First-principles data

Lu-Ni-Al compound Lu$_2$Ni$_2$Al in No. 71, structure optimized with r2SCAN, axes chosen so that c > b > a
functional: LAK
a-axis ρ₀λ figure of merit in the constant-mean-free-path approximation: 9.10 ×10⁻¹⁶ Ω m²
(ρ₀λ)_b, constant mean free path: 29.5 ×10⁻¹⁶ Ω m²
ρ₀λ product along c (constant mean free path approximation): 13.1 ×10⁻¹⁶ Ω m²
ρλ product (constant mean free path, from the direction-averaged conductivity): 13.6 ×10⁻¹⁶ Ω m²

Li (lithium) in No. 229
functional: RPBE
remark: not checked against measurements
ρλ at constant λ: 9.67 ×10⁻¹⁶ Ω m²

Ca-Mg compound CaMg$_2$ in No. 194, structure optimized with r2SCAN
functional: hybrid DFT (HSE06)
a-axis ρ₀λ figure of merit in the constant-mean-free-path approximation: 17.4 ×10⁻¹⁶ Ω m²
ρ₀λ product along c (constant mean free path approximation): 15.7 ×10⁻¹⁶ Ω m²
ρλ product (constant mean free path, from the direction-averaged conductivity): 16.8 ×10⁻¹⁶ Ω m²

SrPd$_2$Si$_2$ (strontium palladium silicide) in No. 139, structure optimized with r2SCAN
functional: DFT-PBEsol
a-axis ρ₀λ figure of merit in the constant-mean-free-path approximation: 10.6 ×10⁻¹⁶ Ω m²
ρ₀λ product along c (constant mean free path approximation): 11.9 ×10⁻¹⁶ Ω m²
ρλ product (constant mean free path, from the direction-averaged conductivity): 11.0 ×10⁻¹⁶ Ω m²

CsCl-type AgLi
functional: RPBE
remark: not checked against measurements
ρλ at constant λ: 10.6 ×10⁻¹⁶ Ω m²

Ca-Au-Cd compound CaAu$_4$Cd$_2$ in No. 139, structure optimized with r2SCAN
functional: DFT (r2SCAN)
a-axis ρ₀λ figure of merit in the constant-mean-free-path approximation: 15.3 ×10⁻¹⁶ Ω m²
ρ₀λ product along c (constant mean free path approximation): 17.2 ×10⁻¹⁶ Ω m²
ρλ product (constant mean free path, from the direction-averaged conductivity): 15.9 ×10⁻¹⁶ Ω m²

AlB2-type VB2 in P6/mmm, r2SCAN structure
functional: hybrid DFT (HSE06)
a-axis ρ₀λ figure of merit in the constant-mean-free-path approximation: 8.60 ×10⁻¹⁶ Ω m²
ρ₀λ product along c (constant mean free path approximation): 6.19 ×10⁻¹⁶ Ω m²
ρλ product (constant mean free path, from the direction-averaged conductivity): 7.61 ×10⁻¹⁶ Ω m²

Ag3BO3 in R32, r2SCAN structure
functional: DFT-PBEsol
remark: the lattice has imaginary phonons at 295 K in one or more functionals
a-axis ρ₀λ figure of merit in the constant-mean-free-path approximation: 88.7 ×10⁻¹⁶ Ω m²
ρ₀λ product along c (constant mean free path approximation): 70.8 ×10⁻¹⁶ Ω m²
ρλ product (constant mean free path, from the direction-averaged conductivity): 81.8 ×10⁻¹⁶ Ω m²

CsCl-type nickel beryllide
functional: hybrid DFT (HSE06)
remark: not checked against measurements; the lattice has imaginary phonons at 295 K in one or more functionals
ρλ at constant λ: 9.01 ×10⁻¹⁶ Ω m²

Li$_4$RhH$_4$ (lithium rhodium hydride) in No. 87, structure optimized with r2SCAN
functional: hybrid DFT (HSE06)
a-axis ρ₀λ figure of merit in the constant-mean-free-path approximation: 27.2 ×10⁻¹⁶ Ω m²
ρ₀λ product along c (constant mean free path approximation): 14.7 ×10⁻¹⁶ Ω m²
ρλ product (constant mean free path, from the direction-averaged conductivity): 21.2 ×10⁻¹⁶ Ω m²

fcc copper, structure optimized with r2SCAN
functional: LAK
ρλ at constant λ: 6.58 ×10⁻¹⁶ Ω m²

Ni$_2$Ta$_9$S$_6$ (nickel tantalum sulfide) in No. 189, structure optimized with r2SCAN
functional: r2SCAN + spin-orbit coupling
a-axis ρ₀λ figure of merit in the constant-mean-free-path approximation: 147 ×10⁻¹⁶ Ω m²
ρ₀λ product along c (constant mean free path approximation): 24.3 ×10⁻¹⁶ Ω m²
ρλ product (constant mean free path, from the direction-averaged conductivity): 54.8 ×10⁻¹⁶ Ω m²

YCo$_2$Si$_2$ (yttrium cobalt silicide) in No. 139, structure optimized with r2SCAN
functional: LAK
a-axis ρ₀λ figure of merit in the constant-mean-free-path approximation: 21.0 ×10⁻¹⁶ Ω m²
ρ₀λ product along c (constant mean free path approximation): 10.8 ×10⁻¹⁶ Ω m²
ρλ product (constant mean free path, from the direction-averaged conductivity): 16.0 ×10⁻¹⁶ Ω m²

CaZn5 in P6/mmm
functional: LAK
remark: not checked against measurements
a-axis ρ₀λ figure of merit in the constant-mean-free-path approximation: 12.6 ×10⁻¹⁶ Ω m²
ρ₀λ product along c (constant mean free path approximation): 11.4 ×10⁻¹⁶ Ω m²
(ρ₀λ)_avg, average over transport directions, constant mean free path: 12.1 ×10⁻¹⁶ Ω m²

La-Zn-Al compound LaZn$_2$Al$_2$ in No. 139, structure optimized with r2SCAN
functional: DFT (r2SCAN)
a-axis ρ₀λ figure of merit in the constant-mean-free-path approximation: 15.5 ×10⁻¹⁶ Ω m²
ρ₀λ product along c (constant mean free path approximation): 22.0 ×10⁻¹⁶ Ω m²
ρλ product (constant mean free path, from the direction-averaged conductivity): 17.2 ×10⁻¹⁶ Ω m²

B20 AlPt in No. 198, structure optimized with r2SCAN
functional: DFT-PBEsol
ρλ at constant λ: 36.3 ×10⁻¹⁶ Ω m²

La$_3$Pd$_5$Si (lanthanum palladium silicide) in No. 74, r²SCAN meta-GGA geometry, axes labelled b, c, a from longest to shortest
functional: DFT (r2SCAN)
a-axis ρ₀λ figure of merit in the constant-mean-free-path approximation: 26.1 ×10⁻¹⁶ Ω m²
(ρ₀λ)_b, constant mean free path: 33.5 ×10⁻¹⁶ Ω m²
ρ₀λ product along c (constant mean free path approximation): 34.6 ×10⁻¹⁶ Ω m²
ρλ product (constant mean free path, from the direction-averaged conductivity): 30.9 ×10⁻¹⁶ Ω m²

filled skutterudite Ru$_4$Sb$_{12}$Sr, structure optimized with r2SCAN
functional: r2SCAN + spin-orbit coupling
ρλ at constant λ: 59.0 ×10⁻¹⁶ Ω m²

La-Ni-Sn compound LaNi$_2$Sn$_2$ in No. 129, structure optimized with r2SCAN
functional: hybrid DFT (HSE06)
a-axis ρ₀λ figure of merit in the constant-mean-free-path approximation: 12.1 ×10⁻¹⁶ Ω m²
ρ₀λ product along c (constant mean free path approximation): 16.7 ×10⁻¹⁶ Ω m²
ρλ product (constant mean free path, from the direction-averaged conductivity): 13.3 ×10⁻¹⁶ Ω m²

Sr-In compound SrIn$_4$ in No. 12, r2SCAN-relaxed structure, b < c < a
functional: r2SCAN + spin-orbit coupling
ρλ product (constant mean free path, from the direction-averaged conductivity): 26.0 ×10⁻¹⁶ Ω m²

L21 AlCu$_2$Zr
functional: hybrid DFT (HSE06)
remark: not checked against measurements
ρλ at constant λ: 12.5 ×10⁻¹⁶ Ω m²

Zr$_3$O (zirconium oxide) in No. 155, structure optimized with r2SCAN
functional: DFT (r2SCAN)
a-axis ρ₀λ figure of merit in the constant-mean-free-path approximation: 58.6 ×10⁻¹⁶ Ω m²
ρ₀λ product along c (constant mean free path approximation): 26.9 ×10⁻¹⁶ Ω m²
ρλ product (constant mean free path, from the direction-averaged conductivity): 42.1 ×10⁻¹⁶ Ω m²

TlCu2S2 in I4/mmm, r2SCAN structure
functional: DFT-PBEsol
a-axis ρ₀λ figure of merit in the constant-mean-free-path approximation: 16.0 ×10⁻¹⁶ Ω m²
ρ₀λ product along c (constant mean free path approximation): 49.1 ×10⁻¹⁶ Ω m²
ρλ product (constant mean free path, from the direction-averaged conductivity): 20.7 ×10⁻¹⁶ Ω m²

Heusler Pd2ZrAl in Fm-3m
functional: r2SCAN + spin-orbit coupling
remark: not checked against measurements; the phonons aren't converged; the lattice has imaginary phonons at 295 K in one or more functionals
ρλ at constant λ: 11.3 ×10⁻¹⁶ Ω m²